Calculated properties

compound & case & method & remark & adsorption energy difference from the bare surface (positive if weaker) [eV] \\
\hline
OH adsorbed on Rh(211) precovered with 1.7 (Cp) per nm² & 1.78 nm² cell & r2SCAN+rVV10//rev-vdW-DF2 & the same calculation in rev-vdW-DF2 missed its lab check on clean surfaces; the search may have missed a lower arrangement of the layer; the slab's lower magnetic state isn't used; the clean surface's cell may differ in width & 0.04 \\
SiH$_{3}$SiHSiH$_{3}$ adsorbed at Co/Si-terminated CoSi(100) with 0.6 nm⁻² of pre-adsorbed iPr-dad & 1.56 nm² cell, iPr-dad: 1,4-diisopropyl-1,4-diazabutadiene & r2SCAN+rVV10//rev-vdW-DF2 & the same calculation in rev-vdW-DF2 missed its lab check on clean surfaces; the slab's lower magnetic state isn't used; the clean surface's cell may differ in width & -0.12 \\
HCHO adsorbed on the Ir(111) surface with 1.9 preadsorbed EtCp ligands per nm² & 1.61 nm² surface supercell & rev-vdW-DF2 & this method missed its lab check on clean surfaces; an adsorbed state may be short-lived; the clean surface's cell may differ in width & 0.07 \\
Ru(hfac)2(CO)2 adsorbed on Ru(0001) precovered with 13.2 Al per nm² & 1.59 nm² cell, hfac: hexafluoroacetylacetonate & rev-vdW-DF2 & this method missed its lab check on clean surfaces; the surface itself rearranges; an adsorbed state may be short-lived; the search may have missed a lower arrangement of the layer; the clean surface was searched harder than the layer & 0.71 \\
Mo((CH3)3CN)2Cl2 adsorbed on Mo(110) precovered with 2.3 (CH3)3CN per nm² & 1.75 nm² surface supercell & rev-vdW-DF2 & this method missed its lab check on clean surfaces; it may split as it lands; an adsorbed state may be short-lived & 2.09 \\
NbBr$_{5}$ adsorbed on the Si-terminated NbSi$_{2}$(10$\bar{1}$2) surface pre-covered by 5.2 I nm⁻² & 1.53 nm² surface supercell & RPBE//rev-vdW-DF2 & the same calculation in rev-vdW-DF2 missed its lab check on clean surfaces; an adsorbed state may be short-lived; it may split as it lands; it binds differently on the clean surface & 1.32 \\
TiBr$_{4}$ on aluminum-terminated γ-TiAl(110) with a pre-existing bromine coverage of 7.3 atoms per nm² & 1.37 nm² surface supercell & optB88-vdW//rev-vdW-DF2 & the same calculation in rev-vdW-DF2 missed its lab check on clean surfaces; the surface itself rearranges; an adsorbed state may be short-lived; the layer has a lower arrangement that the search missed; may include a further rebuilding of the surface; it binds differently on the clean surface & 1.68 \\
CoCl2 adsorbed on Al/Co-terminated CoAl(110) precovered with 6.6 CH3 per nm² & 0.91 nm² cell & RPBE//rev-vdW-DF2 & the same calculation in rev-vdW-DF2 missed its lab check on clean surfaces; the layer rearranges into a higher form than its reference, and a lower one may exist; it may split as it lands & 1.11 \\
atomic H adsorbed on Si-terminated CoSi2(111) precovered with 6.1 H per nm² & 1.49 nm² cell & optB88-vdW//rev-vdW-DF2 & the same calculation in rev-vdW-DF2 missed its lab check on clean surfaces; the clean surface's cell may differ in width & 0.01 \\
Si$_{3}$H$_{8}$ adsorbed on the Si-terminated Mo$_{3}$Si(110) surface pre-covered by 8.9 Cl nm⁻² & 1.35 nm² surface supercell & RPBE//rev-vdW-DF2 & the same calculation in rev-vdW-DF2 missed its lab check on clean surfaces; it may split as it lands; it binds differently on the clean surface & 1.12 \\
AlH3(N(CH3)3) adsorbed on Al-terminated θ-CuAl2(001) precovered with 0.5 iPr-amd per nm² & 1.83 nm² cell, iPr-amd: N,N'-diisopropylacetamidinate & r2SCAN+rVV10//rev-vdW-DF2 & the same calculation in rev-vdW-DF2 missed its lab check on clean surfaces; the clean surface's cell may differ in width & 0.14 \\
Al(CH$_{3}$)$_{3}$/Al$_{3}$Ta(110) (Al termination, CH$_{3}$ precoverage 8.6 nm⁻²) & 1.4 nm² surface supercell & rev-vdW-DF2 & this method missed its lab check on clean surfaces; an adsorbed state may be short-lived; it may split as it lands; the layer has a lower arrangement that the search missed; it binds differently on the clean surface & 0.68 \\
SiHCl$_{2}$ on the Si-terminated tetragonal MoSi$_{2}$(112) surface at an initial I coverage of 5.6 atoms/nm² & 1.24 nm² surface supercell & r2SCAN+rVV10//rev-vdW-DF2 & the same calculation in rev-vdW-DF2 missed its lab check on clean surfaces; the surface itself rearranges; the layer rearranges into a higher form than its reference, and a lower one may exist; an adsorbed state may be short-lived; the search may have missed a lower arrangement of the layer & 1.08 \\
SiH3CH3 adsorbed on Ni/Si-terminated NiSi(111) precovered with 1.3 iPr-amd per nm² & 1.54 nm² cell, iPr-amd: N,N'-diisopropylacetamidinate & rev-vdW-DF2 & this method missed its lab check on clean surfaces; an adsorbed state may be short-lived; the clean surface's cell may differ in width & -0.06 \\
WOF$_{3}$ on the Si-terminated tetragonal WSi$_{2}$(112) surface at an initial O coverage of 12.1 atoms/nm² & 1.24 nm² surface supercell & optB88-vdW//rev-vdW-DF2 & the same calculation in rev-vdW-DF2 missed its lab check on clean surfaces; the surface itself rearranges; the layer rearranges into a higher form than its reference, and a lower one may exist; an adsorbed state may be short-lived; may include a further rebuilding of the surface & 1.53 \\
Al(CH3CH(CH2)CH3)3 adsorbed on Al/Ni-terminated NiAl(110) precovered with 3.0 (EtCp) per nm² & 1.64 nm² cell & optB88-vdW//rev-vdW-DF2 & the same calculation in rev-vdW-DF2 missed its lab check on clean surfaces; an adsorbed state may be short-lived; it binds differently on the clean surface & 0.18 \\